Calculated properties

At the HSE06 level, La₂GaTe in P4/mmm shows a cell volume per atom of 33 A^3/atom.
According to PBEsol, Fe₃Pd₂Ni in Imma has a cell volume per atom of 12 A^3/atom.